Calculated properties

alpha-Al2O3 (R-3c), interstitial Cu, charge 0, spin 1/2, about C1 symmetry, nucleus: Al with 5 O at 1.79 to 2.21 Å and 1 Cu at 2.12 Å, with the most spin by PBEsol on HSE06 geometries (remark: this charge is never the stable one; the isotropic part lacks core polarization) -> ²⁷Al Fermi contact coupling A_iso 830 MHz, axial part b of the aluminum-27 hyperfine interaction (A∥ = A_iso + 2b) 19.8 MHz
C replacing Si at the (101) twin boundary of C54-type TiSi2, 2.49 solute atoms per nm², with a the shortest axis and c the longest by r²SCAN + Landauer transport (remark: this method missed its lab check on pure metals' clean boundaries; may not be converged) -> increase in resistance-area product over the clean boundary 0.29 fΩ m², AR 1.27 fΩ m², mean electron reflection probability 45.0 %, Landauer–Büttiker conductance per unit area 0.3539 ×10¹⁵ S/m²
gas-phase dissociative ionization e⁻ + TiCp(OH) → TiCp⁺ + OH + 2 e⁻ by ωB97M-V//ωB97X-D3(BJ) (remark: not checked against measurements) -> thermodynamic threshold energy at 0 K 10.93 eV
an isolated pair of neutral Li and W atoms, lowest electronic state found, head-on collision, by centre-of-mass energy by scalar-relativistic CCSD(T) (remark: not checked against measurements; lacks spin-orbit coupling, which matters here) -> minimum approach distance at an energy of 10 eV 1.247 Å, minimum approach distance at an energy of 30 eV 0.995 Å, minimum approach distance at an energy of 100 eV 0.741 Å
the reaction SiBr3N(CH3)2* → SiBr2N(CH3)2* + Br* on Si-terminated TaSi2(10-12) by optB88-vdW//rev-vdW-DF2 (remark: the same calculation in rev-vdW-DF2 missed its lab check) -> activation barrier relative to the adsorbed reactant 0.45 eV, apparent activation energy relative to the gas-phase reactant -0.47 eV
a parallel bilayer of SnS2 on ZrS2 in AbC AbC stacking, sites lettered from the bottom, anions in capitals, strained to a common lattice by HSE06 on r²SCAN+rVV10 geometries (remark: not checked against measurements) -> calculated energy gap 1.93 eV
O-covered Ir(111) (0.25 ML, fcc sites, 2×2), C atom (bonded to H, 2 C and Ru, and to Ir of the surface) of intact adsorbed RuCp2, adsorption density 0.98 nm⁻² by PBEsol ΔSCF on r²SCAN+rVV10 geometries (remark: not checked against measurements; partly dissociated, with a bond stretched by over 18%) -> binding-energy shift ΔE_B of the C 1s level from that of C bound to H, 2 C and Ru in gaseous Cp2Ru after addition of the adsorbate-free surface's work function φ 0.64 eV
gas-phase dissociative electron attachment e⁻ + Se(NMe2) → Se⁻ + NMe2 by PBE0-D3(BJ)//ωB97X-D3(BJ) (remark: not checked against measurements) -> thermodynamic threshold energy at 0 K 0.52 eV
bare (111)-oriented copper surface, surface Cu atom (bonded to 9 Cu, and to In of the adsorbate; level with the adsorbate-free surface's top heavy atom; one of 3 alike) beside intact adsorbed InMe3, adsorption density 1.14 nm⁻² by r²SCAN ΔSCF on r²SCAN+rVV10 geometries (remark: its lab check passed, but had no case like this; at best metastable, as a reacted form is lower) -> Cu 2p3/2 core-level binding energy relative to E_F (calibrated against one experimental peak) 932.64 eV, Cu 2p3/2 binding energy shift relative to the substrate peak -0.16 eV, initial-state contribution to the substrate-referenced copper 2p3/2 binding-energy shift -0.23 eV, core-hole screening contribution to the Cu 2p3/2 BE shift relative to the substrate signal 0.07 eV
(0001) face of β-Si3N4 (6.0 NH2 + 6.0 NH per nm²) after adsorption of 0.7 HCl per nm², cell area 1.50 nm² by r²SCAN+rVV10 -> mean Bader charge (added Cl held by hydrogen bonds alone) -0.78 e
amorphous indium gallium zinc oxide with an atomic ratio of In:Ga:Zn = 2:2:1, O atom (bonded to 2 In and 1 Ga; to 1 In and 2 Ga without the defect; 3.38 Å from the defect) at interstitial H (charge -1; as H on metal; nearest metals Zn at 1.6 Å, In at 2.1 Å, Ga at 2.7 Å, In at 2.8 Å and In at 3.3 Å) by r2SCAN meta-GGA (remark: not checked against measurements; a learned potential made the glass; usually not the lowest form at this charge; includes a lasting rearrangement of the glass; without the cell's charged background, about 0.2 eV higher per unit of positive charge; with the core hole its sign may differ) -> initial-state O 1s binding energy relative to the average for oxygen in the defect-free film -0.24 eV, O 1s BE shift (initial state only, same atom, defective minus pristine) -0.11 eV
amorphous SiO2 with 4.1 OH per nm², HfCl4 adsorbed on a full inhibitor layer of CF3COOH (bound by CF3COOH + OH* → C2O2F3* + H2O; 3.4 per nm²), 1.45 nm² cell, gas at 10 Pa by transition-state theory on HSE06-D3(BJ)//r²SCAN+rVV10 (remark: not checked against measurements; one patch of a glass that a learned potential made; the slab has a lower form; with estimated vibrations) -> log10 of the fractional coverage of physisorbed or chemisorbed intact molecules in equilibrium with the gas at 250 °C, not counting reactions -7.8